[GGA-PBEsol] Ta5Ga3, thin (100)-oriented layer, ~10 Å thick, outermost Ga replaced by Ge: calculated band gap = 0.00 eV
[GGA-PBEsol] ScCr5 [C2/m]: calculated band gap = 0.00 eV
[r²SCAN] Pd5Au4Ag2 [P-1, #2], (010)-oriented surface, 9.6 Å thick layer: calculated band gap = 0.00 eV
[vdW-DF3-opt2] ordered Bi2Te2Se0.5S0.5 [P2/m, #10] (remark: doubtful: the gap is so narrow that the bands may be crossed or inverted): calculated band gap = 0.13 eV
[MS1] AlYO3 [C2/m, #12]: calculated band gap = 4.63 eV
[HISS] RbSbTe2 [R3m, #160], (11-20)-oriented surface, 8.9 Å thick layer: calculated band gap = 1.92 eV
[GGA-PBEsol] BaAs3 [C2/m]: calculated band gap = 0.00 eV
[HSE06] PtAg [P-3m1]: calculated band gap = 0.00 eV
[GGA-PBEsol] Sr2FeO3 [Immm, #71], (010)-oriented surface, 7.6 Å thick layer: calculated band gap = 0.00 eV
[HISS] Pd7SnGe2 [I4/mmm, #139], (100)-oriented surface, 8.0 Å thick layer: calculated band gap = 0.00 eV
[HSE03] ordered Sn0.2Ge0.4Si0.4 [C2/m, #12], (100)-oriented surface, 10.1-Å-thick slab passivated with hydrogen: calculated band gap = 1.20 eV
[GGA-PBEsol] Zr3Au3Cu2 [P-62m]: calculated band gap = 0.00 eV
[HSE06] ordered Ba0.5Sr0.5F [R-3m, #166], (11-20)-oriented surface, 11.0 Å thick layer: calculated band gap = 0.00 eV
[WC] Y2ScAg3S6 [P31m]: calculated band gap = 1.86 eV
[HSE03] RhCoCu2Al6 [P3m1], (11-20) surface, 6.1 Å film: calculated band gap = 0.00 eV
[HSE06] Pt2Pd2Ni5 [C2/m, #12], (001)-oriented surface, 11.0 Å thick layer: calculated band gap = 0.00 eV
[r2SCAN+D3(BJ)] β-TeI [C2/m, #12]: calculated band gap = 0.94 eV; vs measured: band gap = 0.78 eV (β, single crystal, thermal gap from conductivity, electrical conductivity vs temperature)
[LC-ωPBE] Na2Te2AsPO10 [P1, #1]: calculated band gap = 10.11 eV
[GGA-PBEsol] RbAlSbH [R3m, #160], (11-20)-oriented surface, 8.7 Å thick layer: calculated band gap = 1.19 eV
[GW (G0W0@r2SCAN)] Ca2Hf3O8 [C2/m], (110) surface, 5.5 Å film: calculated band gap = 6.04 eV
[HSE06+D3(BJ)] ordered MoSSe0.5Te0.5 [Pm, #6], freestanding sheet, 2 layers thick: calculated band gap = 1.19 eV
[HSE06] Sr2Cu3Al6 [P-62m, #189], (10-10)-oriented surface, 13.4 Å thick layer: calculated band gap = 0.00 eV
[r²SCAN] Ta3TiC3Si [Cm]: calculated band gap = 0.00 eV
[HSE12s] Ga4Al2PSb5 [R3, #146]: calculated band gap = 0.67 eV
[HISS] Ca2CrN3 [P-1, #2]: calculated band gap = 2.62 eV
[HSEsol] ScTlGeCl6 [P312, #149]: calculated band gap = 4.26 eV
[optPBE-vdW] Zr2ZnIn, thin (100)-oriented layer, ~11 Å thick ({110} of the parent tetragonal lattice), outermost In replaced by Sn: calculated band gap = 0.00 eV
[HSE06] GdNiAl [P-62m, #189], (10-10)-oriented surface, 5.9 Å thick layer: calculated band gap = 0.00 eV
[HSE06] Te [P2_12_12_1, #19], (010)-oriented surface, 4.2 Å thick layer: calculated band gap = 0.92 eV; vs measured: bulk Te (P3121): band gap = 0.33 eV (298 K)
[HSE06] LaCrAs2, thin (11-20)-oriented layer, thickness ≈ 8 Å, indices referred to the ordered cell, Y substituted for the outermost La: calculated band gap = 0.00 eV
[B1WC] Ba2LaFeO6 [Fm-3m, #225] (remark: not the ground state): calculated band gap = 2.05 eV
[HSEsol+SOC] Rb3OI [P6_3/mmc, #194], (11-20)-oriented surface, 11.6 Å thick layer: calculated band gap = 1.55 eV